## BiCuO2 in P63/mmc
GW (G₀W₀@r2SCAN) results
calculated direct band gap: 1.910 eV

## MgGeP2 in P-4m2, uniaxial [100] strain of -1%
DFT (PBEsol) results
remark: doubtful: the gap is so narrow that the bands may be crossed or inverted
calculated direct band gap: 0.188 eV
experiment: unstrained MgGeP2 (sphalerite, F-43m): band gap = 2.0 eV

## ordered Sc0.25In0.5Al0.25N in Cmmm, pressure: 4.5 GPa
RS-DDH results
calculated direct band gap: 2.161 eV

## YSc2AlN4 in R-3m, pressure: 3 GPa
r2SCAN+SOC results
calculated direct band gap: 1.627 eV

## SnHfS4 in R3m
HSE06+D3(BJ) results
calculated direct band gap: 1.424 eV
directional harmonic mean hole mass ⟨1/mh*⟩⁻¹: 0.514 m0

## Cs2K2ZnSb2 in R-3m
hybrid DFT (HSE06) results
calculated direct band gap: 1.660 eV

## PbHg2Zn2Se5 in I-4m2
vdW-DF-cx results
calculated direct band gap: 0.532 eV

## Zn4SSeTe2 in Cm, -1.5% uniaxial strain along [010]
WC results
calculated direct band gap: 0.214 eV

## Al3P2As in C222
TASK results
calculated direct band gap: 2.417 eV

## SrMg2H6 in P4/mmm, pressure: 16 GPa
hybrid DFT (HSE06) results
calculated direct band gap: 3.624 eV

## Ba6Se3TeS2 in C2/m
hybrid DFT (HSE06) results
calculated direct band gap: 2.672 eV

## Li6OTe2 in P-3m1
DFT (LDA) results
calculated direct band gap: 1.584 eV